DFT results

SevenNet-l3i5 (machine-learned potential) gives rhombohedral MgInAlO<sub>4</sub> (R3m, #160) an E<sub>form</sub> of -2.4 eV atom⁻¹.

DFT-r2SCAN gives tetragonal ThPt<sub>2</sub>Ge<sub>2</sub> (P4/nmm, #129) an E<sub>form</sub> of -1.0 eV atom⁻¹.